Calculated properties

compound  symmetry  functional  result
CuTeSe2  Cm  r²SCAN+rVV10  mean Bader charge (Cu) 0.46 e; mean Bader charge (Te) 0.47 e; mean Bader charge (Se) -0.47 e
K₂PbTeO₆  R3  r2SCAN meta-GGA  mean electron mass 0.52 electron masses